DFT results

LiSc2(SH)S3 (11-1) surface [Pm] | r2SCAN | surface energy γ 0.46 J m⁻²
AgZn2AlSe3S [Cm] | r2SCAN+rVV10 | magnetic moment per atom 0.00 Bohr magnetons per atom
Ag2ZnBe3Al2Te8 [P1] | r2SCAN+rVV10 | mass per unit volume 5.36 g/cm³ | formation energy ΔE_cp relative to the most competing phases 22 meV atom⁻¹ | cohesive energy per atom 3.37 eV per atom
SiSe2 [I-42d] | r2SCAN | formation energy from the elements -0.50 eV per atom [observed: SiSe2 (phase not stated): formation enthalpy -177.6 kJ/mol (single crystal, 298.15 K, fluorine combustion calorimetry)]
KLa2AuTe6 [P4/nmm] | r2SCAN | formation energy from the elements -1.19 eV per atom
intermetallic Tc2MnPd3 [P-62m] | r2SCAN | magnetic moment per atom 0.00 Bohr magnetons per atom
Ni2VPb [P4/nmm] | r2SCAN | magnetic moment per atom 0.00 Bohr magnetons per atom
bismuth rhodium selenide BiRhSe [P213], (100)-oriented surface | r2SCAN | r2SCAN-calculated energy of nondissociative adsorption of H2 -0.46 eV